formula & case & functional & remark & adsorption-induced change in the spin magnetic moment of the ferromagnetic slab [μB per molecule] \\
\hline
bare (0001)-oriented cobalt surface & ordered monolayer of the carboxylic acid C3H6O2 (R-COOH → RCOO* + ½ H2, R = ethyl), molecules packed at 5.44 per nm², 2 to a cell & BEEF-vdW on rev-vdW-DF2 geometries & not checked against measurements; uncertain by about 0.2 μB & 0.0 \\